compound; space group; case; functional; result
TiN; Fm-3m; [11-2]-oriented open step on the nitrogen-terminated (111) face, unreconstructed one-layer steps separated by 13.4 Å terraces on vicinal (7 11 9), minimum-energy edge termination in PBEsol with chemical potentials halfway between their limits, edge atom with fewest neighbors is N with 3, 1 fewer N per repeat length than bulk and terraces account for; PBEsol; "lowering of the step energy by relaxation (per period) -2302 meV; number of missing neighbours per period (within 2.53 Å, beyond the terraces') 0.00; step period 5.16 Å; step height 2.43 Å"
Co; P6_3/mmc; step edge parallel to [1-210] (vicinal tilt toward (10-10)) between (10-11) terraces, (20-21) vicinal slab, no reconstruction, step height 1 layer, terrace width 8.0 Å, short first interlayer spacing on the terrace, second-lowest-energy step-edge termination (PBEsol), minimum coordination number 6 at Co; PBEsol; "lowering of the step energy by relaxation (per period) 90 meV; number of missing neighbours per period (within 2.92 Å, beyond the terraces') 2.56; step period 2.45 Å; step height 1.87 Å"
Ni; Fm-3m; loosely packed step along the [11-2] direction on the (111) facet, no reconstruction, monolayer-high, from the (354) vicinal surface with 9.8 Å wide terraces; PBEsol; "lowering of the step energy by relaxation (per period) 103 meV; number of missing neighbours per period (within 2.94 Å, beyond the terraces') 4; step period 4.24 Å; step height 2.00 Å"